Simulation summary

| crystal | case | method | result |
|---|---|---|---|
| aqueous [WO2(C7H4O3)(OH)2]²⁻ | distorted octahedral, singlet, ligand bound by 1 carboxyl O and 1 phenolic O; ligand, in any protonation state: salicylate | ωB97M-V/SMD//B3LYP-D4 with no outer waters | HOMO energy -8.125 eV; LUMO energy (may be a diffuse state) 0.858 eV; continuum solvation energy -789.4 kJ/mol; dipole moment (about the center of mass) 10.62 D |
| [Pt(C2HO4)(H2O)3]⁺(aq) | square planar, singlet, ligand bound by 1 carboxyl O, protonated at carboxyl O; ligand, in any protonation state: oxalate | ωB97M-V/SMD//B3LYP-D4 with no outer waters | HOMO energy -10.086 eV; LUMO energy (may be a diffuse state) 0.289 eV; continuum solvation energy -393.0 kJ/mol; dipole moment (about the center of mass) 16.72 D |
| aqueous [La(HSO4)(H2O)7]²⁺ | square antiprismatic, singlet, ligand bound by 1 sulfuryl O, protonated at sulfuryl O; ligand, in any protonation state: sulfate | ωB97M-V/SMD//B3LYP-D4 with no outer waters | HOMO energy -10.757 eV; LUMO energy (may be a diffuse state) 0.206 eV; continuum solvation energy -1193.1 kJ/mol; dipole moment (about the center of mass) 34.62 D |
| aqueous species MoOCl2(OH)3²⁻ | distorted octahedral, doublet | ωB97M-V/SMD//B3LYP-D4 with no outer waters | HOMO energy -8.442 eV; LUMO energy (may be a diffuse state) 0.339 eV; continuum solvation energy -797.0 kJ/mol; dipole moment (about the center of mass) 0.95 D |
| [Ti(H2PO4)2(OH)3(H2O)]⁻ dissolved in water | octahedral, singlet, ligand bound by 2 phosphoryl O, protonated at phosphoryl O ×4; ligand, in any protonation state: phosphate | ωB97M-V/SMD//B3LYP-D4 with no outer waters | HOMO energy -10.544 eV; LUMO energy (may be a diffuse state) 0.351 eV; continuum solvation energy -295.3 kJ/mol; dipole moment (about the center of mass) 7.16 D |
| aqueous [Zr(C8H4O4)(OH)2(H2O)3] | capped octahedral, singlet, ligand bound by 2 carboxyl O; ligand, in any protonation state: phthalate | ωB97M-V/SMD//B3LYP-D4 with no outer waters | HOMO energy -9.469 eV; LUMO energy (may be a diffuse state) 0.379 eV; continuum solvation energy -165.9 kJ/mol; dipole moment 9.61 D |
| [Ce(C2O4)(OH)(H2O)5]⁺(aq) | square antiprismatic, singlet, ligand bound by 2 carboxyl O; ligand, in any protonation state: oxalate | ωB97M-V/SMD//B3LYP-D4 with no outer waters | HOMO energy -10.041 eV; LUMO energy (may be a diffuse state) -1.852 eV; continuum solvation energy -675.9 kJ/mol; dipole moment (about the center of mass) 37.38 D |
| [Rh(C2H8N2)(H2O)4]³⁺ in aqueous solution | octahedral, singlet, ligand bound by 2 amine N; ligand, in any protonation state: ethylenediamine | ωB97M-V/SMD//B3LYP-D4 with no outer waters | HOMO energy -11.526 eV; LUMO energy (may be a diffuse state) -0.333 eV; continuum solvation energy -1877.5 kJ/mol; dipole moment (about the center of mass) 4.81 D |